Computed values

* D019 WIr3 (No. 194): GGA-PBEsol formation energy -0.36 eV per atom
* ZrOsAs (P31m), Sb substituting for As (next to 6 Os and 3 Zr), 1 in 9: rSCAN (remark: doubtful: the cells may differ in a second way, such as a distortion that only some of them made, so their differences needn't come from the stated change) D(E) averaged from about 0.4 eV below to about 0.4 eV above EF 0.424 states/eV per atom
* monoclinic Hf2TeSe (No. 7): RPA@r2SCAN energy of mixing ΔE_mix (reference states: HfSe and HfTe, both in space group I41md) 76.80 meV atom⁻¹
* Rh2NiAl (Fm-3m), Cu substituting for Ni, 1 in 8: GGA-PBEsol cell parameter a 5.883 Å, average distance from the impurity site to the 8 nearest atoms 2.570 Å, relative variation of the volume per atom 0.102 %
* orthorhombic Pd3Au4 (No. 71): optB88-vdW D(E) averaged from about 0.2 eV below to about 0.2 eV above EF 0.532 states/eV per atom
* trigonal Zr6SiSb2 (No. 157), Nb_Zr (12-fold site), 1-in-18 replacement: GGA-PBEsol substitution energy 0.70 eV
* tetragonal BaMgAu2Zn (No. 119): r2SCAN+SOC D(E) averaged from about 0.2 eV below to about 0.2 eV above EF 0.400 states/eV per atom
* BaAu2Sn (R-3m), (11-20) surface, 11.9 Å film: PBEsol+D3 D(E) averaged from about 0.2 eV below to about 0.2 eV above EF 0.463 states/eV per atom
* (10-11) trigonal SrOs2O6 surface (No. 162), 3.4 Å slab: r2SCAN+D3(BJ) ionization energy 4.49 eV
* Hf5S7Se3, Br_S (site 6 of 7) in a sheet, 1-in-14 replacement: HSE06 (remark: doubtful) WF 4.72 eV
* hexagonal Ta5CN4 (No. 187), B_N (site 2 of 2), 1-in-16 replacement: rev-vdW-DF2 D(E) averaged from about 0.4 eV below to about 0.4 eV above EF 0.399 states/eV per atom
* TiV2Ag4 (I4mm): r²SCAN volume 16.7 A^3/atom